formula	symmetry	system	method	remark	result	expt.
NiS	#164	neutral vacancy on the Ni sublattice, 36-atom supercell	DFT-PBE	-	average outward displacement of the defect's nearest neighbors -0.046 Å; maximum atomic displacement in the host lattice 0.195 Å	-
Y$_2$RhZn	#123	neutral vacancy on the Rh sublattice, 32-atom supercell	vdW-DF-cx	-	density of states within about 0.4 eV of the Fermi energy 0.716 states/eV per atom	-
PtPdSi2	Pmc21	(010) surface, 12.1 Å film	DFT-PBE	-	density of states within about 0.2 eV of the Fermi energy 0.480 states/eV per atom	-
TiNbC	#156	-	DFT-PBEsol	-	average volume per atom 13 Å³/atom	-
LuNi$_2$B$_2$C	#139	Cu on the Ni site, x_Cu = 25%	DFT-PBEsol	-	lattice parameter a 3.432 Å; cell length c 10.63 Å; average bond length at the dopant site (4 nearest neighbors) 2.133 Å; volume change per atom 1.562 %	-
Ni$_2$CuSn	#40	(100) facet, 4.2 Å slab	DFT-PBEsol	-	mean nearest-neighbor separation 2.481 Å; height difference between the highest and lowest nuclei in the film 2.610 Å; closest atom–atom distance 2.391 Å	-
InGaZnO4	R3m	(11-20) surface, 8.4 Å film	HSE06+D3(BJ)-ATM	-	ionization potential (IP) 7.1 eV	-
Y$_2$ScInN$_4$	#139	(100) facet, 4.8 Å slab	DFT (LDA)	-	theoretical minimum direct band gap 0.454 eV	-
W$_3$MoS$_8$	#25	neutral S antisite on the W site (site 1 of 3), 24-site supercell, all Δμ = 0 relative to the elemental phases	PBE+D3(BJ)	-	energy of formation 5.7 eV	-
ZrTe$_2$	#164	two-dimensional (2D) nanosheet, layer number N = 1	PET-OMat-S (machine-learned potential)	doubtful: it includes the strain energy of another functional's geometry	ΔH$_f$ -0.9 eV/atom	-
MgV$_2$O$_6$	#38	neutral vacancy on the O sublattice (2-fold site), 36-atom supercell	DFT-r2SCAN	-	net spin magnetization integrated over the cell 2 μB; largest single-site spin moment (m$_{max}$) 0.668 μB	-
Mg$_2$InGa$_3$O$_8$	#166	-	DFT-PBEsol	-	theoretical largest eigenvalue gap in the neighborhood of the Fermi level 2.646 eV; theoretical E$_{LUMO}$ − E$_{HOMO}$ 2.646 eV	-
CdH$_2$	#225	-	DFT-r2SCAN	-	lattice parameter a 5.053 Å; crystal density 5.892 g/cm3; mean nearest-neighbor separation 2.188 Å; average distance d$_{avg}$ from H to the 4 nearest atoms 2.188 Å	-
Pb$_2$ZrTiO$_6$	#38	(010) facet, 16.1 Å slab	DFT-PBE	-	electron affinity χ 2.9 eV	-
Li$_2$NbOsO$_6$	#148	Sb on the Nb site, 1 in every 4 substituted	DFT-PBEsol	doubtful	net spin magnetization integrated over the cell 6.883 μB; largest single-site spin moment (m$_{max}$) 1.391 μB	-
CaBi$_2$	#63	(001) facet, 9.1 Å slab	revPBE+D3(BJ)	doubtful: it includes the strain energy of another functional's geometry	surface energy γ 0.9 J/m2	-
Ga8Se5S3	-	sheet	MS2	-	ionization potential (IP) 6.2 eV	-
Rb$_2$OsBr$_6$	#225	(111) facet, 11.9 Å slab	DFT-PBEsol	-	density of states within about 0.2 eV of the Fermi energy 0.593 states/eV per atom; spin polarization ratio near the Fermi energy -99.46 %; largest single-site spin moment (m$_{max}$) 1.165 μB	-
PdAu$_3$	-	film, in (111) orientation,, ~9 Å thick, outermost Au replaced by Fe	DFT-PBEsol	-	work function 4.7 eV	-
Ba$_2$ZrSnO$_6$	#225	-	SCAN	-	average volume per atom 14 Å³/atom	-
CoNiSi2	Pmc21	(010) surface, 5.8 Å film	DFT-PBEsol	-	work function 4.4 eV	-
TaN	#194	Mn on the Ta site (site 1 of 2), 1 in every 16 substituted	DFT-PBE	-	density of states within about 0.4 eV of the Fermi energy 0.286 states/eV per atom; spin polarization ratio near the Fermi energy 11.75 %; net spin magnetization integrated over the cell 2.371 μB; largest single-site spin moment (m$_{max}$) 2.553 μB	-
CoPtSi$_2$	#4	(001) facet, 4.7 Å slab	DFT-PBEsol	-	surface energy γ 1.0 J/m2	-
stishovite (SiO$_2$)	-	(110) facet, 14.8 Å slab	rVV10	-	ionization potential (IP) 8.0 eV	SiO2 (amorphous): ionisation energy = 9.4 eV
CsRbBi$_2$F$_8$	#10	-	DFT-PBEsol	-	ΔH$_f$ -2.6 eV/atom	-
SrSnSe$_2$	#166	-	DFT-PBEsol	doubtful: it includes the strain energy of another functional's geometry	ΔH$_f$ -1.2 eV/atom	-
D0a MoNi$_3$	-	(100) facet, 8.4 Å slab	DFT-r2SCAN	doubtful: it includes the strain energy of another functional's geometry	surface energy γ 2.5 J/m2	-
Cu	#225	(111) facet, 6.2 Å slab	DFT-PBEsol	-	surface energy γ 1.6 J/m2	Cu (Fm-3m): mean surface energy = 1.7 J/m² (solid-vapor)
ω-Zr	-	(0001) facet, 14.5 Å slab	DFT-PBEsol	-	work function 3.5 eV	Zr (phase not stated): work function = 4.12 eV (Richardson plot, bulk metal, thermionic emission)
Sc$_2$Ge$_2$S$_5$	#164	two-dimensional (2D) nanosheet, 2 ML	DFT (LDA)	-	ionization potential (IP) 6.3 eV	-
Ti$_7$NiSi$_8$	#8	neutral vacancy on the Si sublattice (site 6 of 6), 32-site supercell, all Δμ = 0 relative to the elemental phases	PET-OMAD-S (machine-learned potential)	-	energy of formation 2.2 eV	-
FeB-type YNi	#62	(001) facet, 13.5 Å slab	DFT-r2SCAN	-	work function 3.1 eV	-